Simulation summary

Task: estimate the optB88-vdW result for LaAuGa6 (P4/mmm) (at 15 GPa).
Answer: DOS within ~0.2 eV of E_F 0.255 states/eV per atom